Computed values

With BLYP, we obtain for Rb2BiSbO4 (C2) (remark: doubtful: it includes the strain energy of another functional's geometry) an enthalpy of mixing ΔH_mix from the C2/c end members RbSbO2 and RbBiO2 of 1.923 meV per atom.